Computed values

[DFT-HSE06] NbPd2 (space group Immm): average volume per atom = 15.4 Å3/atom